First-principles data

When Al₂AuPtZr₂ (P-6m2, no. 187) is calculated with r2SCAN, the Vzz(Zr) is -8.36 ×10²¹ V/m², the EFG asymmetry parameter η at the Zr site is 0.00, the Zr quadrupolar coupling magnitude is 35.6 MHz and the highest Zr NQR frequency is 10.7 MHz.

When ZnIr₃Np₂ (R-3m, no. 166) is calculated with r2SCAN, the colour parameter L* is 80, the a* is 1, the CIELAB b* is 1 and the C* (CIELAB color) is 2.

When FrAu3 (C2/m) is calculated with HSE06, the theoretical band gap is 0.00 eV.

When CoZrAs₂ (P4/nmm, no. 129) is calculated with r2SCAN, the formation enthalpy is -0.72 eV per atom.

We ran HSE06 on Li₂KPSe₄ (I-42m, no. 121) and found that its theoretical direct band gap is 2.31 eV and its theoretical SOC-corrected band gap is 2.26 eV.

When As₂Se₂S (R3m, no. 160) is calculated with HSE06, the theoretical band gap is 1.06 eV. In experiments on As2Se2S (amorphous), the optical gap is 1.62 eV (298 K, glass; edge at 15% transmission, 0.178 cm thick (absorption about 8 cm-1), optical transmission).

When PtPd₃Ba₄ (Pmm2, no. 25) is calculated with r2SCAN, the λ at the reflectance dip is 460 nm and the reflectance at the dip is 39 %.

We ran HSE06 on Zr₂UCa₃N₆ (C2/m, no. 12) and found that its theoretical band gap is 0.00 eV.

When Pt₂Sr₂Sb (Immm, no. 71) is calculated with r2SCAN+rVV10, the C44 is 27.2 GPa, the C55 is 25.8 GPa and the C66 is 46.9 GPa.

When BiIn₄Pd₁₅ (P4/mmm, no. 123) is calculated with r2SCAN, the Vzz(Bi) is 3.78 ×10²¹ V/m², the EFG asymmetry parameter η at the Bi site is 0.00, the Bi quadrupolar coupling magnitude is 38.6 MHz and the highest Bi NQR frequency is 6.43 MHz.

We ran r2SCAN on W₂Nb₄Ge₃C₃ (C2/c, no. 15) and found that its formation enthalpy is -0.37 eV per atom.

When MnEuTeO₆ (P312, no. 149) is calculated with r2SCAN+U, the closest Te–O contact distance is 1.93 Å, the closest Mn–O contact distance is 1.98 Å and the closest Eu–O contact distance is 2.41 Å.